Calculations on BCsH4(001) surface (F-43m) (d_slab = 7.2 Å) with HSE06 yield a surface energy σ of 0.08 J/m^2.

Calculations on a neutral tin interstitial (Sn_i) in Ge4Sn3 (P-1) (28-atom supercell, Ge-rich conditions) with LDA (remark: doubtful: it includes the strain energy of another functional's geometry) yield an E_form of 2.13 eV.

Calculations on a neutral interstitial oxygen atom (O_i) in Al4AsGa4N7 (Cm) (32-atom supercell, elemental reference states) with LDA (remark: doubtful: it includes the strain energy of another functional's geometry) yield an E_form of -1.40 eV.

Calculations on Bi substituting for Ge (next to 1 Ge, 2 Ir and 1 Rh) in Ca2IrRhGe4 (Amm2) (1 in 16) with r2SCAN yield an average DOS within approximately ±0.4 eV of the Fermi level of 0.399 states/eV per atom.

With r2SCAN, we obtain for tantalum on the scandium site (TaSc) in Al2Ni2Sc (P4/nmm) (1 out of 8) an average DOS within approximately ±0.4 eV of the Fermi level of 0.630 states/eV per atom.

Calculations on Fe2Pt3(010) surface (Fdd2) (d_slab = 12.9 Å) with r2SCAN (remark: doubtful: the cells may differ in a second way, such as a distortion that only some of them made, so their differences needn't come from the stated change) yield an average DOS within approximately ±0.2 eV of the Fermi level of 0.738 states/eV per atom, a spin polarization near EF of -54.71 % and a largest atomic spin magnetic moment of 3.338 Bohr magnetons.

Calculations on the neutral iridium vacancy (VIr) in Ir3La8SeTe4 (R-3m) (simulation box of 32 atoms) with rev-vdW-DF2 yield an average DOS within approximately ±0.4 eV of the Fermi level of 0.736 states/eV per atom.

With LDA, we obtain for Ga2NP (P1) a calculated largest energy gap near the Fermi level of 0.305 eV and a calculated occupied-unoccupied gap of 0.305 eV.

Calculations on a (100) film of AlZnZr2 (~11 Å slab cut parallel to the {110} planes of the tetragonal parent structure) with HSE06 yield a calculated E_gap of 0.00 eV.

Measurements on undoped Ag2In2S6Si (monoclinic, Cc) find a band gap of 2.41 eV. With HISS, we obtain for a neutral silicon-on-sulfur antisite (SiS) (site 2 of 6) in Ag2In2S6Si (Cc) (simulation box of 44 atoms) a calculated largest energy gap near the Fermi level of 1.186 eV and a calculated occupied-unoccupied gap of 1.186 eV.

Calculations on the neutral aluminum vacancy (VAl) (site 1 of 6) in ordered Ga0.25Al0.75As (P3m1) (64-atom supercell, elemental reference states) with HSE06 (remark: doubtful: it includes the strain energy of another functional's geometry) yield an E_form of 4.67 eV.

With BEEF-vdW, we obtain for ordered AgGaS0.5Se1.5 (C2) (remark: doubtful: it includes the strain energy of another functional's geometry) a ΔHf of -0.47 eV per atom.

Calculations on gallium on the gold site (GaAu) in Au2In3Sb (P-4m2) (1 out of 8) with PBEsol yield a substitution energy of 0.85 eV.

With r2SCAN, we obtain for BaSn2Zn (Cmcm) an average DOS within approximately ±0.2 eV of the Fermi level of 0.273 states/eV per atom.

With HSE12s, we obtain for GaNOZn(010) surface (Pmc21) (d_slab = 11.2 Å) an E_vac − E_VBM of 6.50 eV.

With LDA, we obtain for fluorine on the oxygen site (FO) (site 3 of 4) in BaHfO6Sc2 (Pmc21) (F doping level: 8.33%) a calculated largest energy gap near the Fermi level of 3.595 eV and a calculated occupied-unoccupied gap of 0.000 eV.